| compound | symmetry | case | method | result |
|---|---|---|---|---|
| Au2AgCuIn2 | P-4m2, tetragonal | - | LDA | electronic density of states near the Fermi level (within about 0.2 eV) 0.377 states/eV per atom |
| NiAgCu3 | Imm2, orthorhombic | +3% biaxial strain in the (001) plane, other dimensions held | HSE | calculated bandgap 0.00 eV |
| Cd2MgCaSe4 | P2/m, monoclinic | - | AM05 | calculated bandgap 0.33 eV |
| SrAlLaIn | P4mm, tetragonal | - | PET-MAD-S 1.6 (machine-learned potential) | elastic stiffness constant C44 34.99 GPa; Voigt-Reuss-Hill Poisson ratio ν_VRH 0.266; longitudinal sound velocity v_l (polycrystalline) 3.667 km s⁻¹; speed of sound (shear waves, polycrystal) 2.072 km s⁻¹; Θ_D (elastic) 219.2 K |
| BaZnS2O8 | R-3, rhombohedral | - | HSE | calculated smallest direct gap 7.585 eV |
| ScInSe2 | P63/mmc, hexagonal | +1% biaxial strain in the (0001) plane | r2SCAN+rVV10 | E(ε) − E(0) 1.459 meV per atom; mean biaxial stress (tension positive) 0.919 GPa |
| YRhPdZn | F-43m, cubic | - | OFR2 | electronic density of states near the Fermi level (within about 0.2 eV) 0.519 states/eV per atom; average electron speed at the Fermi level 4.244 10⁵ m/s |
| Hg4Cd3Se2Te5 | R3m | - | PET-OMat-S (machine-learned potential) | G_VRH 14.19 GPa; Hill-averaged Young's modulus 37.58 GPa; elastic stiffness constant C11 59.15 GPa; elastic stiffness constant C12 25.54 GPa; elastic stiffness constant C13 22.54 GPa; elastic stiffness constant C33 61.45 GPa |